Simulation summary

With rMS-RPBEl, we obtain for InBP2 (R3m) (remark: doubtful: it includes the strain energy of another functional's geometry) a formation energy from the elements of 0.2 eV atom⁻¹. Calculations on NbMoAs2 (P3m1) with PBEsol yield a formation energy from the elements of -0.5 eV atom⁻¹. Calculations on Ta4SiC2As (P-6m2) with HSE06 yield a formation energy from the elements of -0.7 eV atom⁻¹. Calculations on Ta2W3Mo2 (R-3m) with r2SCAN+SOC yield a formation energy from the elements of -0.1 eV atom⁻¹. Calculations on Nb6SnBi (Pm-3) with PBEsol+SOC (remark: doubtful: it includes the strain energy of another functional's geometry) yield a formation energy from the elements of -0.1 eV atom⁻¹. With MACE-MPA-0 (machine-learned potential), we obtain for Y2Mn3RuSi4 (C222) a formation energy from the elements of -0.7 eV atom⁻¹. With HSE06, we obtain for LiRuO3 (P2_1/m) (remark: doubtful: it includes the strain energy of another functional's geometry) a formation energy from the elements of -1.1 eV atom⁻¹. Calculations on TiTaGe (I4/mmm) with r2SCAN+SOC (remark: doubtful: it includes the strain energy of another functional's geometry) yield a formation energy from the elements of -0.5 eV atom⁻¹. Calculations on Sr3OTe2 (P-3m1) with HSE06 yield a formation energy from the elements of -2.0 eV atom⁻¹. Calculations on CaMn2P2 (P-3m1) with PBEsol yield a formation energy from the elements of -0.7 eV atom⁻¹. With PBEsol, we obtain for CePdAs (P6_3/mmc) a formation energy from the elements of -1.1 eV atom⁻¹. Calculations on Ti3TaIn2 (P-3m1) with r2SCAN yield a formation energy from the elements of -0.2 eV atom⁻¹.